Computed values

α-cristobalite SiO₂(101) surface with 4.9 single silanol groups per nm², Si atom (in C4H11NSi; bonded to N and 2 C, and to O of the surface) of the adsorbed product of the step O-SiMe2(NMe2)* + H → O-SiMe2(NMeCH2)* + H2 (earlier: SiMe2(NMe2)2 binds at O-H and loses NMe2 as HNMe2), adsorption density 0.61 nm⁻²
functional: r²SCAN+rVV10
remark: the product may have lower forms
d_Si-N: 1.77 Å
d_Si-C: 1.85 Å
Si(adsorbate)-O(surface) bond distance: 1.64 Å
height z (z = 0 at the top heavy atom of the adsorbate-free surface): 1.6 Å